TASK run on interstitial O near the a-HfO2/a-In2O3 interface, layer: amorphous HfO2, distance from interface 1: 2.5 Å, bonded atoms: 2 Hf + 1 O (charge +2), 3 Hf (charge -2) (remark: one site in one model; includes a wider rearrangement of the stack; the defect moves or rebonds away from this site; not converged with the cell's size; its depth differs with its charge; the same calculation in HSE06 missed its lab check) finished: (+2/-2) charge transition level above the VBM of amorphous In2O3 = 0.20 eV